Within rev-vdW-DF2, orthorhombic lithium metasilicate (Cmc21) ((001)-plane biaxial strain: -2.4%) is found to have a reciprocal of the direction-averaged inverse hole effective mass of 2.837 m_0, a ΔE vs. the undeformed cell of 5.885 meV per atom and an average in-plane stress (tensile positive) of -4.125 GPa. Within GGA-PBE, monoclinic Ba4Cu2O3S3 (Cm) (remark: doubtful: the gap is so narrow that the bands may be inverted) is found to have a reciprocal of the direction-averaged inverse hole effective mass of 0.240 m_0. GeTi3O8 (C2/m) was studied in r2SCAN meta-GGA, where its reciprocal of the direction-averaged inverse hole effective mass equals 1.959 m_0, its polycrystalline shear modulus in the Voigt-Reuss-Hill approximation equals 125.3 GPa, its Hill-averaged Young's modulus equals 320.0 GPa, its VRH Poisson's ratio equals 0.277 and its polycrystalline P-wave velocity equals 9.296 km s⁻¹. Within MS2, monoclinic Hf3GeO8 (C2/m) is found to have a reciprocal of the direction-averaged inverse hole effective mass of 1.953 m_0. Sr2HfZrO6 (P4/mmm) was studied in DFT-LDA (remark: doubtful), where its reciprocal of the direction-averaged inverse hole effective mass equals 1.199 m_0. Within revPBE, cubic PbMgFeH6 (F-43m) is found to have a reciprocal of the direction-averaged inverse hole effective mass of 2.852 m_0. Within r2SCAN meta-GGA, monoclinic lead tellurite (P21/m) is found to have a reciprocal of the direction-averaged inverse hole effective mass of 1.938 m_0. Within GGA-PBE, La4PdZnO8 (C2/m) (remark: doubtful: the gap is so narrow that the bands may be inverted) is found to have a reciprocal of the direction-averaged inverse hole effective mass of 1.536 m_0. Within GGA-PBE, rock salt rubidium fluoride ((110)-plane biaxial strain: -3%) (remark: doubtful) is found to have a reciprocal of the direction-averaged inverse hole effective mass of 2.796 m_0. Within DFT-LDA, trigonal TiGe3C4 (P3m1) is found to have a reciprocal of the direction-averaged inverse hole effective mass of 0.527 m_0. Y4MgZnSe8 (F-43m) (at 1 GPa) was studied in GGA-PBE, where its reciprocal of the direction-averaged inverse hole effective mass equals 0.414 m_0. zircon-type ScPO4 (I41/amd) (+1.5% uniaxial strain along [110], other dimensions held) was studied in r2SCAN meta-GGA (remark: doubtful), where its reciprocal of the direction-averaged inverse hole effective mass equals 2.581 m_0. SnGe3O8 (Cmmm) (-1.2% uniaxial strain along [010]) was studied in GGA-PBEsol, where its reciprocal of the direction-averaged inverse hole effective mass equals 1.319 m_0, its ΔE vs. the undeformed cell equals 2.082 meV per atom and its uniaxial stress σ (positive in tension) equals -5.201 GPa. Within GGA-PBE, trigonal AlInGa2O6 (P-3m1) ((10-10)-plane biaxial strain: -1.5%) (remark: doubtful) is found to have a reciprocal of the direction-averaged inverse hole effective mass of 1.925 m_0. monoclinic WMo3S4Se4 (Pm) ((001)-plane biaxial strain: +2%) was studied in rev-vdW-DF2, where its reciprocal of the direction-averaged inverse hole effective mass equals 0.802 m_0, its ΔE vs. the undeformed cell equals 10.78 meV per atom and its average in-plane stress (tensile positive) equals 4.521 GPa. Within DFT-LDA, tetragonal In2AlPSb2 (I-4m2) (remark: doubtful: the gap is so narrow that the bands may be inverted) is found to have a reciprocal of the direction-averaged inverse hole effective mass of 0.066 m_0. Zr2SiGeO8 (Pmmm) (-1.5% biaxial strain in the (010) plane) was studied in GGA-PBEsol, where its reciprocal of the direction-averaged inverse hole effective mass equals 2.322 m_0, its ΔE vs. the undeformed cell equals 9.380 meV per atom and its average in-plane stress (tensile positive) equals -9.363 GPa. Within GGA-PBE, tetragonal KLaSn2O6 (P4/mmm) ((001)-plane biaxial strain: +1%) (remark: doubtful) is found to have a reciprocal of the direction-averaged inverse hole effective mass of 1.964 m_0. Within DFT-LDA, ScSi2VO8 (I-4m2) is found to have a reciprocal of the direction-averaged inverse hole effective mass of 2.096 m_0. rhombohedral K2TaNbO6 (R3m) was studied in PW91 (remark: doubtful), where its reciprocal of the direction-averaged inverse hole effective mass equals 1.494 m_0. Within GGA-PBE, trigonal LaGd3O6 (P3m1) (remark: doubtful) is found to have a reciprocal of the direction-averaged inverse hole effective mass of 1.383 m_0. Within GLLB-SC, hexagonal AuScO2 (P63/mmc) ((0001)-plane biaxial strain: +3%) is found to have a reciprocal of the direction-averaged inverse hole effective mass of 0.896 m_0. Within PBE+D3, InAlN2 (R3m) (+1.6% uniaxial strain along [0001]) is found to have a reciprocal of the direction-averaged inverse hole effective mass of 0.267 m_0, a ΔE vs. the undeformed cell of 3.111 meV per atom and a uniaxial stress σ (positive in tension) of 4.756 GPa. A free-standing 2D crystal of PbTiBr6 was studied in GLLB-SC, where its reciprocal of the direction-averaged inverse hole effective mass equals 1.205 m_0.